Simulation summary

## Zr5BSb3 [P63/mcm]
r2SCAN meta-GGA results
bulk modulus: 125 GPa

## In3OTe [Pm-3m]
r2SCAN+rVV10 results
bulk modulus: 50 GPa

## indium zinc sulfide [P4122]
r2SCAN+rVV10 results
bulk modulus: 82 GPa

## fcc elemental cerium
r2SCAN meta-GGA results
bulk modulus: 43 GPa
observed: Ce (γ, Fm-3m): bulk modulus = 21.5 GPa (298 K)

## InTaF6 [Ia-3]
r2SCAN meta-GGA results
bulk modulus: 17 GPa

## Hf6Pb4B3 [R-3m]
r2SCAN meta-GGA results
bulk modulus: 104 GPa

## Sc2InSe [P63/mmc]
r2SCAN meta-GGA results
bulk modulus: 74 GPa

## CsGe [P-43n]
r2SCAN meta-GGA results
bulk modulus: 13 GPa

## KAlTe2 [I4/mcm]
r2SCAN+rVV10 results
bulk modulus: 24 GPa

## PrPdTl [P-62m]
r2SCAN meta-GGA results
bulk modulus: 84 GPa

## Sc2HfTe2 [I4/mmm]
r2SCAN+rVV10 results
bulk modulus: 42 GPa

## PrNi9In2 [P4/mbm]
r2SCAN meta-GGA results
bulk modulus: 151 GPa

## Na8Mg9Al6SiP16 [P1]
r2SCAN meta-GGA results
bulk modulus: 45 GPa

## CoPtP [Pmn21]
r2SCAN meta-GGA results
bulk modulus: 187 GPa

## ordered Hf0.5Zr0.5NI0.5Br0.5 [P21/m]
r2SCAN meta-GGA results
bulk modulus: 35 GPa

## La2ThScNi3Cu [Pmm2]
r2SCAN meta-GGA results
bulk modulus: 62 GPa

## Ag3TaTe2Se2 [F-43m]
r2SCAN+rVV10 results
bulk modulus: 23 GPa

## Tb2NBr3 [C2/m]
r2SCAN+rVV10 results
bulk modulus: 29 GPa

## LiZnGeO2(BO3) [Pbam]
r2SCAN meta-GGA results
bulk modulus: 157 GPa

## LiY2Mg10Si [P4/nmm]
r2SCAN meta-GGA results
bulk modulus: 44 GPa

## TaS2Br2 [Fddd]
r2SCAN meta-GGA results
bulk modulus: 28 GPa

## Sc6Ni15Si7 [R3m]
r2SCAN meta-GGA results
bulk modulus: 165 GPa

## MgZnO2 [I41/amd]
r2SCAN+rVV10 results
bulk modulus: 183 GPa

## BT2 [C2]
r2SCAN meta-GGA results
bulk modulus: 132 GPa